Computed values

[transition-state theory on r2SCAN+rVV10] alpha-cristobalite SiO2 (101) surface, single silanol coverage 4.9 /nm², reaction O-Hf(C5H5)(NMe2)2* + MeOH → O-Hf(C5H5)(NMe2)(OMe)* + HNMe2 (co-reactant's ligand exchange; following O-H* + HfCp(NMe2)3 → O-Hf(C5H5)(NMe2)2* + HNMe2; the grafted Hf is bonded to one O of the surface), 1.63 nm² cell (remark: this method missed its lab check on barriers; a higher saddle may lie on the way; a lower path may exist): log10 of the rate in s⁻¹ per unoccupied site for gas-phase reactant at 1 Torr crossing the barrier at 200 °C = 4.3, log10 of the rate in s⁻¹ per unoccupied site for gas-phase reactant at 1 Torr crossing the barrier at 300 °C = 3.8, log10 of the rate in s⁻¹ per unoccupied site for gas-phase reactant at 1 Torr crossing the barrier at 400 °C = 3.4, log10(k/s⁻¹) from the adsorbed state at 100 °C = 6.6, log10(k/s⁻¹) from the adsorbed state at 200 °C = 8.0, log10(k/s⁻¹) from the adsorbed state at 300 °C = 8.8